Task: estimate the optPBE-vdW result for MoPt4 in I4/mmm (remark: doubtful: it includes the strain energy of another functional's geometry).
Answer: formation energy per atom -0.2 eV/atom